Calculated properties

- free-standing HfO2 slab (parent phase: polar orthorhombic Pca21, orientation: (111), cation layers: 3), polar axis along c, 4 O per surface replaced by 2 F each, per 45 Å² cell: one-shot HSE06 on r²SCAN+rVV10 orbitals and geometries (remark: this method missed its lab check; it may have no barrier to the lower form; only metastable; the k-mesh can miss a band edge) ionisation energy (from the bulk band edge, polarization's positive face) 10.12 eV, ionisation energy (from the bulk band edge, polarization's negative face) 10.76 eV